Calculated properties

GeSe2 [Fdd2, no. 43] / HSE / calculated least direct gap: 2.53 eV / calculated band gap with spin-orbit coupling: 2.43 eV [lab value: GeSe2 (P21/c): band gap 2.5 eV (crystalline); GeSe2 (amorphous): optical gap 2.2 eV (optical absorption)]
RaCu2SnTe4 [P3121, no. 152] / HSE / calculated least direct gap: 1.14 eV
Na2AgBi [Cmcm] / HSE / calculated least direct gap: 1.02 eV
LiBeSb [P63mc, no. 186] / HSE / calculated least direct gap: 1.75 eV / calculated band gap with spin-orbit coupling: 1.11 eV
Na3Li(CN2)2 [R-3, no. 148] / HSE / calculated least direct gap: 4.74 eV
Ru2ZrSi [Fm-3m, no. 225] / HSE / calculated least direct gap: 1.01 eV
RbBaSb [Pnma, no. 62] / HSE / calculated least direct gap: 1.72 eV / calculated band gap with spin-orbit coupling: 1.68 eV
Sr2EuMgSi2O8 [P2/c] / HSE / calculated least direct gap: 3.04 eV
LiHoSe2 [R-3m, no. 166] / HSE (remark: 4f levels left out) / calculated least direct gap: 3.63 eV
NaBaBi [P-62m, no. 189] / HSE / calculated least direct gap: 0.90 eV
Mo2SiSe2S4 [P-3m1, no. 164] / HSE / calculated least direct gap: 1.93 eV
BaB2C8 [C2/c, no. 15] / HSE / calculated least direct gap: 0.54 eV / density: 2.89 g/cm³ / energy above competing phases: 9 meV/atom
CuAl4As3TeSe [Imm2, no. 44] / HSE / calculated least direct gap: 1.43 eV / calculated band gap with spin-orbit coupling: 1.35 eV
Rb3MgTiBr9 [P6322, no. 182] / r²SCAN / calculated least direct gap: 1.91 eV
Te3Se [P3m1, no. 156] / HSE / calculated least direct gap: 0.53 eV
WSe2 [P63/mmc, no. 194] / HSE06+D3 / calculated least direct gap: 2.12 eV / calculated band gap with spin-orbit coupling: 1.13 eV / density: 10.00 g/cm³ / energy above competing phases: -637 meV/atom [lab value: smallest direct gap 1.78 eV (2H, single crystal, 117 K, A exciton series limit, n = 2 to 5, thickness above 200 nm, exciton absorption series), band gap 1.16 eV (single crystal, indirect, photocurrent spectroscopy), density 9 g/cm³ (hexagonal)]
Cu4ZrSe4 [P-43m, no. 215] / HSE / calculated least direct gap: 2.53 eV / density: 5.71 g/cm³ / energy above competing phases: 12 meV/atom
Cd2ZnBe7Te10 [C2, no. 5] / HSE / calculated least direct gap: 2.78 eV
PbYBiZrO6 [P-1, no. 2] / HSE / calculated least direct gap: 3.25 eV
Mg4HfW2O12 [R-3, no. 148] / HSE / calculated least direct gap: 4.66 eV / calculated band gap with spin-orbit coupling: 4.53 eV
WSiO5 [C2/c, no. 15] / r2SCANh / calculated least direct gap: 3.71 eV / calculated band gap with spin-orbit coupling: 3.65 eV / density: 5.54 g/cm³ / energy above competing phases: 67 meV/atom
W2Si3As3SeS3 [P-6, no. 174] / HSE / calculated least direct gap: 1.63 eV
MgO [F-43m, no. 216] / HSE / calculated least direct gap: 5.27 eV / density: 2.82 g/cm³ [lab value: MgO (Fm-3m): density 3.584 g/cm³ (X-ray diffraction); MgO (magnesia, Fm-3m): band gap 7.8 eV]
KCu3O2 [C2/m, no. 12] / HSE / calculated least direct gap: 2.45 eV / density: 3.86 g/cm³ / energy above competing phases: 4 meV/atom
ZnTcO3 [Pca21, no. 29] / HSE / calculated least direct gap: 2.77 eV
SrCdSnGeO6 [R3, no. 146] / HSE / calculated least direct gap: 3.67 eV / calculated band gap with spin-orbit coupling: 3.61 eV / density: 6.27 g/cm³ / energy above competing phases: 101 meV/atom
La2BiTh2O3NTe [Pmm2] / HSE / calculated least direct gap: 0.84 eV / density: 8.60 g/cm³ / energy above competing phases: 60 meV/atom
rhombohedral BaTiO3 [R3m] / HSE / calculated least direct gap: 4.35 eV [lab value: BaTiO3 (P4mm): smallest direct gap 3.05 eV (298 K, optical absorption)]
K2Sn6Si2B19N19(PF6)F21 [P3, no. 143] / HSE / calculated least direct gap: 4.77 eV / calculated band gap with spin-orbit coupling: 4.71 eV / density: 2.23 g/cm³ / energy above competing phases: 58 meV/atom
Ca3SnTe4 [Cmcm, no. 63] / HSE / calculated least direct gap: 0.64 eV
Sc2(CN2)3 [R-3c] / HSE / calculated least direct gap: 4.69 eV
BeSiN2 [P-4m2, no. 115] / HSE / calculated least direct gap: 4.92 eV / density: 3.29 g/cm³ [lab value: BeSiN2 (wurtzite, P63mc): density 3.24 g/cm³ (X-ray density)]